Calculated properties

We ran HSE06+D3 on monoclinic AsPSe3 [C2/m] and found that its mean bond length at the P site for 3-fold coordination is 2.419 Å and its mean bond length at the As site for 3-fold coordination is 2.443 Å.

When AsSb3P2 [Cm] is calculated with r2SCAN+D3(BJ), the mean bond length at the P site for 3-fold coordination is 2.579 Å and the mean bond length at the Sb site for 3-fold coordination is 2.606 Å.